{"compound": "second transition state in the aqueous cleavage of the Ge-H bond of GeH3-H by NH2O⁻", "system": "3 further explicit waters, etchant at 1 mol/L, direct path with no adduct; at this point: H transfer", "method": "ωB97M-V/SMD//B3LYP-D4", "IAO net charge q(Ge) of the central atom [e]": 0.83, "IAO partial charge of the leaving hydrogen atom [e]": -0.46}
{"compound": "third transition state in the aqueous cleavage of the Ge-Ge bond of GeH(GeH3)(OH)-GeH3 (a cluster model of germanium) by OH⁻ with N(CH3)4⁺", "system": "3 further explicit waters, etchant at 1 mol/L, its parts already together, associative path; at this point: H transfer", "method": "ωB97M-V/SMD//B3LYP-D4", "IAO net charge q(Ge) of the central atom [e]": 1.01, "IAO partial charge of the leaving germanium atom [e]": -0.06}